HSE run on Al3Ge (No. 221) finished: theoretical energy gap = 0.00 eV
HSE run on Ir3Si2 (No. 164) finished: theoretical energy gap = 0.00 eV
GGA-PBEsol run on L12 Ag3In, +2.25% shear, axes [001] and [110] finished: theoretical energy gap = 0.00 eV
DD-r2SCANH run on Ra2LaSbO6 (No. 148), uniaxially strained by +1.5% along [11-20] finished: theoretical energy gap = 6.73 eV
HSE run on Sn5GeSi3C3 (No. 157) finished: theoretical energy gap = 0.00 eV
SOGGA run on pirquitasite (AZTS) (No. 82) finished: theoretical energy gap = 0.48 eV
HSE run on TaPtGa (No. 216), uniaxially strained by +1% along [110] finished: theoretical energy gap = 1.59 eV
HSE run on Ba2YZrO6 (C2/m), +1.2% biaxial strain in the (001) plane finished: theoretical energy gap = 0.00 eV
HSE run on Ru5Ag3 (No. 38) finished: theoretical energy gap = 0.00 eV
HSE run on BiRhF6 (No. 148) finished: theoretical energy gap = 3.71 eV
GW (G0W0@r2SCAN) run on ordered HgBr0.75Cl0.75I0.5 (No. 42) finished: theoretical energy gap = 2.54 eV
HSEsol+SOC run on Ge2PtS2Te (P3m1) finished: theoretical energy gap = 0.00 eV